With HSE06, we obtain for N on C's site in B4C [Cm] (on the 2a site with 4 B neighbours at a mean 1.56 Å) a distance from the N atom to its nearest neighbour, B (charge +1) of 1.39 Å, a displacement of the N atom from the lattice site (charge +1) of 0.02 Å, a distance from the N atom to its nearest neighbour, B (charge -1) of 1.41 Å and a displacement of the N atom from the lattice site (charge -1) of 0.63 Å.

With HSE06, we obtain for a nitrogen dopant on an arsenic site in cubic BAs a distance from the N atom to its nearest neighbour, B (charge 0) of 1.72 Å, a displacement of the N atom from the lattice site (charge 0) of 0.02 Å, a distance from the N atom to its nearest neighbour, B (charge -1) of 1.54 Å and a displacement of the N atom from the lattice site (charge -1) of 0.50 Å.